Task: estimate the LAK on r2SCAN geometries result for a Ga atom (neighbours O at 1.87, 1.94, 1.98 and 2.08 Å; H at 1.65 Å; nearest metal Ga at 2.98 Å; 1.65 Å from the defect) at an O vacancy holding one H (charge 0; as H on metal; the missing O was bonded to 3 Ga; nearest metals Ga at 1.8 Å, Ga at 1.9 Å, Ga at 2.5 Å, Ga at 3.0 Å and Zn at 3.0 Å) in amorphous GaZnO_x (Ga/Zn = 5/1) (remark: not checked against measurements; a learned potential made the glass; the isotropic part lacks core polarization; this form is never the stable one in HSE06).
Answer: ⁶⁹Ga Fermi-contact hyperfine constant 425 MHz, gallium-69 principal hyperfine value of least magnitude 410 MHz, ⁶⁹Ga hyperfine tensor eigenvalue of second-largest magnitude 411 MHz and ⁶⁹Ga hyperfine tensor eigenvalue of greatest magnitude 455 MHz

Task: estimate the LAK on r2SCAN geometries result for a Ga atom (neighbours O at 1.87, 1.91 and 1.94 Å; nearest metal Zn at 2.85 Å; 3.33 Å from the defect) with the most spin in its sphere at an O vacancy holding one H (charge 0; as H on metal; the missing O was bonded to 2 Ga and 2 Zn; nearest metals Zn at 1.9 Å, Ga at 2.0 Å, Zn at 2.4 Å, Ga at 2.4 Å and Zn at 3.4 Å) in amorphous GaZnO_x (Ga/Zn = 2/1) (remark: not checked against measurements; a learned potential made the glass; it may ionize in a larger cell; the isotropic part lacks core polarization; this form is never the stable one in HSE06).
Answer: ⁶⁹Ga Fermi-contact hyperfine constant 2944 MHz, gallium-69 principal hyperfine value of least magnitude 2884 MHz, ⁶⁹Ga hyperfine tensor eigenvalue of second-largest magnitude 2886 MHz and ⁶⁹Ga hyperfine tensor eigenvalue of greatest magnitude 3060 MHz

Task: estimate the LAK on r2SCAN geometries result for a Ga atom (neighbours O at 1.83, 1.84, 1.86 and 1.91 Å; nearest metal In at 3.02 Å; 5.27 Å from the defect) at an O vacancy holding one H (charge 0; as H on metal; the missing O was bonded to 1 In and 2 Zn; nearest metals Zn at 1.5 Å, Zn at 2.2 Å, In at 2.3 Å, Ga at 3.0 Å and Zn at 3.4 Å) in underdense amorphous InGaZnO4 of density 5.53 g/cm³ (remark: not checked against measurements; a learned potential made the glass; it may ionize in a larger cell; the isotropic part lacks core polarization; this form is never the stable one in HSE06).
Answer: ⁶⁹Ga Fermi-contact hyperfine constant 45.5 MHz, gallium-69 principal hyperfine value of least magnitude 43.2 MHz, ⁶⁹Ga hyperfine tensor eigenvalue of second-largest magnitude 43.3 MHz and ⁶⁹Ga hyperfine tensor eigenvalue of greatest magnitude 50.0 MHz

Q: What does HSE06 on r2SCAN geometries give for a Ga atom (neighbours O at 1.86, 1.88, 1.99 and 2.02 Å; nearest metal Ga at 2.67 Å; 5.07 Å from the defect) with the most spin in its sphere at an O vacancy (charge +1; the missing O was bonded to 3 Ga; nearest metals Ga at 1.9 Å, Ga at 2.2 Å, Ga at 3.1 Å, Ga at 3.1 Å and Ga at 3.2 Å) in a-Ga2O3 (remark: not checked against measurements; a learned potential made the glass; this method's Ga and In couplings were 30 to 70% too small in two measured radicals; the isotropic part lacks core polarization; this form is never the stable one in HSE06)?
A: The ⁶⁹Ga Fermi-contact hyperfine constant is 991 MHz, the gallium-69 principal hyperfine value of least magnitude is 942 MHz, the ⁶⁹Ga hyperfine tensor eigenvalue of second-largest magnitude is 945 MHz and the ⁶⁹Ga hyperfine tensor eigenvalue of greatest magnitude is 1086 MHz.

Q: What does LAK on r2SCAN geometries give for a Ga atom (neighbours O at 1.84, 1.85, 1.87 and 1.87 Å; nearest metal Ga at 3.04 Å; 4.63 Å from the defect) at an O vacancy (charge +1; the missing O was bonded to 1 In and 2 Ga; nearest metals In at 2.1 Å, Ga at 2.2 Å, Ga at 2.4 Å, Ga at 2.8 Å and Ga at 2.8 Å) in amorphous In-Ga oxide (In:Ga = 1:5) (remark: not checked against measurements; a learned potential made the glass; the isotropic part lacks core polarization; this form is never the stable one in HSE06)?
A: The ⁶⁹Ga Fermi-contact hyperfine constant is 96.0 MHz, the gallium-69 principal hyperfine value of least magnitude is 92.0 MHz, the ⁶⁹Ga hyperfine tensor eigenvalue of second-largest magnitude is 93.0 MHz and the ⁶⁹Ga hyperfine tensor eigenvalue of greatest magnitude is 104 MHz.

Q: What does LAK on r2SCAN geometries give for a Ga atom (neighbours O at 1.84, 1.85 and 1.87 Å; nearest metal Zn at 2.69 Å; 1.87 Å from the defect) with the most spin in its sphere at an O vacancy holding one H (charge 0; as H on metal; the missing O was bonded to 2 Ga and 1 Zn; nearest metals Zn at 1.7 Å, Ga at 1.9 Å, Ga at 1.9 Å, Ga at 3.1 Å and Zn at 3.3 Å) in amorphous In-Ga-Zn oxide (In:Ga:Zn = 1:2:1) (remark: not checked against measurements; a learned potential made the glass; it may ionize in a larger cell; the isotropic part lacks core polarization; this form is never the stable one in HSE06)?
A: The ⁶⁹Ga Fermi-contact hyperfine constant is 2243 MHz, the gallium-69 principal hyperfine value of least magnitude is 2177 MHz, the ⁶⁹Ga hyperfine tensor eigenvalue of second-largest magnitude is 2178 MHz and the ⁶⁹Ga hyperfine tensor eigenvalue of greatest magnitude is 2374 MHz.